DFT results

A neutral Zr-site vacancy in Zr$_{2}$Nb$_{2}$Pd (I4/mmm, #139) (supercell size: 25 atoms, reference: pure elements) was studied in DFT (PBEsol), where its formation energy equals 3.1 eV.
A neutral Ge vacancy in ScZn2Ge (P4/mmm) (32-atom cell, from the pure elements) was studied in DFT (PBEsol) (remark: doubtful), where its formation energy equals 2.1 eV.
Within hybrid DFT (HSE06), a neutral C vacancy in Zr3AlCN (P-3m1) (36-atom cell, from the pure elements) (remark: doubtful: it includes the strain energy of another functional's geometry) is found to have a formation energy of 2.6 eV.
Neutral interstitial Hf in BaHf$_{4}$S$_{8}$ (R-3m, #166) (supercell size: 26 atoms, reference: pure elements) was studied in MACE-MPA-0 (machine-learned potential), where its formation energy equals 1.5 eV.